Computed values

diamond-cubic germanium, Ga on a lattice site neighboring F in an interstitial position, lowest formation energy configuration for each q / r²SCAN / relaxation volume in charge state 0: 16.9 Å³ / min. slope of formation energy vs. (001) biaxial tensile strain across orientational variants of the defect, charge 0: -99 meV/% / largest (most positive or least negative) strain derivative of the formation energy among defect orientations, (001) biaxial tension, q = 0: -99 meV/% / minimum ∂E_form/∂ε over orientations, uniaxial tension along [110] with lateral relaxation, charge state 0: -80 meV/% / strain derivative of the defect formation energy for uniaxial stress along [110] (tensile strain positive), charge state 0, maximum over defect orientations: -18 meV/%
4H-silicon carbide [P6₃mc, #186], F incorporated on the C sublattice neighboring Sc incorporated on the Si sublattice, lowest formation energy configuration for each q / r²SCAN (remark: not checked against measurements) / relaxation volume for q = +2, EF at the VBM: 11.1 Å³ / charge-state +2 relaxation volume, Fermi level pinned to the conduction band edge: 11.9 Å³ / ∂E^f/∂ε_biax, (001) plane, tensile ε > 0, q = +2, EF = VBM: -390 meV/% / dE_f/dε for uniaxial stress ∥ [100] (ε > 0 in tension, q = +2, EF = E_VBM, min. over orientations): -164 meV/% / maximum strain derivative of the defect formation energy over orientations, uniaxial tension along [100], charge state +2, Fermi level at the VBM: -152 meV/%
alpha-quartz GeO2 [P3121], F on O's site next to a vacancy of O, in its lowest form at each charge / HSE06 (remark: not checked against measurements) / relaxation volume for q = +1, EF at the VBM: -11.9 Å³ / charge-state +1 relaxation volume, Fermi level pinned to the conduction band edge: -2.9 Å³ / ∂E^f/∂ε_biax, (001) plane, tensile ε > 0, q = +1, EF = VBM: 57 meV/% / dE_f/dε for uniaxial stress ∥ [100] (ε > 0 in tension, q = +1, EF = E_VBM, min. over orientations): 7 meV/% / maximum strain derivative of the defect formation energy over orientations, uniaxial tension along [100], charge state +1, Fermi level at the VBM: 42 meV/%
baddeleyite-type hafnium oxide, Sn incorporated on the Hf sublattice neighboring Cu in an interstitial position, lowest formation energy configuration for each q / DD-r²SCAN (remark: not checked against measurements) / relaxation volume for q = -1, EF at the VBM: 19.6 Å³ / charge-state -1 relaxation volume, Fermi level pinned to the conduction band edge: 18.4 Å³ / ∂E^f/∂ε_biax, (001) plane, tensile ε > 0, q = -1, EF = VBM: -349 meV/% / slope of defect formation energy vs. tensile strain, uniaxial stress along [100], charge -1, Fermi level at the valence band edge: -155 meV/%
cubic zirconium nitride, Cd incorporated on the Zr sublattice / PBEsol (remark: not checked against measurements) / Ω_rel: 2.5 Å³ / slope of the defect formation energy versus biaxial strain in the (001) plane (tensile positive): -68 meV/% / ∂E_form/∂ε for [100] uniaxial loading with free lateral relaxation, tensile strain positive: -28 meV/%
low quartz (silica), Mg incorporated on the Si sublattice neighboring Li in an interstitial position, lowest formation energy configuration for each q / HSE06 (remark: the spin is unsure; not checked against measurements) / relaxation volume for q = +1, EF at the VBM: 20.9 Å³ / charge-state +1 relaxation volume, Fermi level pinned to the conduction band edge: 37.7 Å³
hafnon (hafnium silicate), B incorporated on the Si sublattice neighboring F incorporated on the O sublattice, lowest formation energy configuration for each q / HSEsol (remark: the pair may not be bound; not checked against measurements) / relaxation volume for q = -2, EF at the VBM: 0.2 Å³ / charge-state -2 relaxation volume, Fermi level pinned to the conduction band edge: -7.0 Å³ / ∂E^f/∂ε_biax, (001) plane, tensile ε > 0, q = -2, EF = VBM: 65 meV/% / dE_f/dε for uniaxial stress ∥ [100] (ε > 0 in tension, q = -2, EF = E_VBM, min. over orientations): 12 meV/% / maximum strain derivative of the defect formation energy over orientations, uniaxial tension along [100], charge state -2, Fermi level at the VBM: 50 meV/%
β-silicon nitride, C incorporated on the Si sublattice neighboring Ge incorporated on the Si sublattice, lowest formation energy configuration for each q / HSE06 (remark: not checked against measurements) / relaxation volume for q = -1, EF at the VBM: 0.0 Å³ / charge-state -1 relaxation volume, Fermi level pinned to the conduction band edge: -2.2 Å³
ScAl [Pm3̄m, #221], one S atom captured by the Al monovacancy, 1 Al and 4 Sc around the sulfur atom / r²SCAN (remark: rough, from a coarse k-mesh) / Ω_rel: 12.6 Å³